{"formula": "InMnF₃", "sg": "Ama2", "case": "(1 0 0) face, film 6.1 angstroms in thickness", "xc": "HSEsol", "remark": "not the ground state", "ionization potential [eV]": 6.07}
{"formula": "pyrite-type lead dioxide", "case": "(1 1 0) face, film 5.7 angstroms in thickness", "xc": "SG4", "remark": "doubtful: it includes the strain energy of another functional's geometry", "surface energy [J/m²]": 0.97}
{"formula": "Ba4Ag2Ga", "sg": "R-3m", "xc": "r2SCAN+SOC", "density of states within about 0.4 eV of the Fermi level [states/eV per atom]": 0.746}
{"formula": "Cd₄TeS₂Se", "sg": "Cm", "xc": "PBEsol+D3(BJ)", "mean electron mass [electron masses]": 0.09}
{"formula": "Cd4S3Se", "sg": "P3m1", "case": "neutral Cd vacancy (site 2 of 4), 32-atom cell, from the pure elements", "xc": "r2SCAN", "defect formation energy [eV]": 3.89}
{"formula": "Pd3NiGa4", "sg": "R3", "case": "Zn substituting for Ga (next to 6 Ga, 1 Ni and 6 Pd), 25% Zn", "xc": "PBEsol", "density of states within about 0.4 eV of the Fermi level [states/eV per atom]": 0.425}
{"formula": "wurtzite-derived Zn₂PN₃", "case": "Ni atom occupying a P lattice site (Ni_P), with 12.5% nickel", "xc": "r2SCAN", "net spin moment of the cell [μB]": 1, "largest spin moment on one atom [μB]": 0.604}
{"formula": "UCuSb", "sg": "P6₃/mmc", "case": "Ta atom occupying a U lattice site (Ta_U), 1 of 12 replaced", "xc": "PBEsol", "substitution energy [eV]": 0.73}
{"formula": "MgScZr", "sg": "P4/nmm", "case": "neutral Sc-on-Zr antisite defect (Sc_Zr), relative to the pure elements, supercell of 24 atoms", "xc": "OFR2", "remark": "doubtful: it includes the strain energy of another functional's geometry", "defect formation energy [eV]": 0.02}
{"formula": "CaAu2GaGe", "sg": "P4/nmm", "xc": "r2SCAN", "lattice constant a [Å]": 4.319, "lattice constant c [Å]": 10.87}
{"formula": "BaMnGa₂Ge", "sg": "P2/m", "case": "Cd atom occupying a Ga lattice site (Cd_Ga), 1 of 12 replaced", "xc": "HSE06", "substitution energy [eV]": 0.59}
{"formula": "Ru₂B₃", "sg": "P6₃/mmc", "case": "F atom occupying a B lattice site (F_B) (6-fold site), 1 of 24 replaced", "xc": "PBEsol", "density of states within about 0.4 eV of the Fermi level [states/eV per atom]": 0.319}
{"formula": "ScNbP", "sg": "Pnma", "case": "(1 1 0) face, film 9.4 angstroms in thickness", "xc": "PBEsol", "surface energy [J/m²]": 2.17}
{"formula": "HfTi₂N", "sg": "Cmmm", "case": "Si atom occupying a Ti lattice site (Si_Ti), 1 of 18 replaced", "xc": "SevenNet-0 (machine-learned potential)", "substitution energy [eV]": 0.12}
{"formula": "Zr₂PdNi₃Al₂", "sg": "P3m1", "case": "neutral Zr vacancy (V_Zr) (next to 6 Al, 7 Ni and 1 Pd), 32-atom supercell", "xc": "HSE06", "density of states within about 0.4 eV of the Fermi level [states/eV per atom]": 0.464}
{"formula": "manganese disulfide (MnS₂)", "sg": "P6₃mc", "case": "nanosheet, 2-layer-thick film", "xc": "MS1", "net moment [μB per atom]": 1.00}
{"formula": "Sr₂AuAl", "sg": "R3m", "case": "(112̄0) face, film 4.5 angstroms in thickness", "xc": "PBEsol", "remark": "doubtful", "density of states within about 0.2 eV of the Fermi level [states/eV per atom]": 0.921}
{"formula": "CsNaHgTe2", "sg": "I-4m2", "case": "(100) surface, 9.5 Å film", "xc": "MGGAC", "computed band gap [eV]": 1.42}
{"formula": "NiCu3", "case": "(001) film, about 13 Å thick ({10-10} on the underlying hexagonal axes)", "xc": "r2SCAN", "density of states within about 0.2 eV of the Fermi level [states/eV per atom]": 0.413}
{"formula": "Sr₄Hf₃TiO₁₂", "sg": "P1̄", "case": "F atom occupying an O lattice site (F_O) (site 5 of 6), 1 of 24 replaced", "xc": "r2SCAN", "computed widest gap near the Fermi level [eV]": 3.408, "computed gap between filled and empty levels [eV]": 0.000}
{"formula": "Pd₃AgAu₄In₄", "sg": "P3m1", "xc": "TASK", "density of states within about 0.4 eV of the Fermi level [states/eV per atom]": 0.302}
{"formula": "Hf₄NbC₅", "sg": "R3̄m", "xc": "PBEsol", "density of states within about 0.4 eV of the Fermi level [states/eV per atom]": 0.215}
{"formula": "Sc₂ZrCoCu₂Al₃", "sg": "Amm2", "case": "neutral Zr vacancy (V_Zr), relative to the pure elements, supercell of 36 atoms", "xc": "PBEsol", "defect formation energy [eV]": 3.46}
{"formula": "ZnTa₂N₄", "sg": "Fd3̄m", "xc": "HSE06", "computed widest gap near the Fermi level [eV]": 1.058, "computed gap between filled and empty levels [eV]": 1.058}